Simulation summary

SrCaPt3O8 (space group R3m) by MACE-MPA-0 (machine-learned potential) => average volume per atom 14 Å3/atom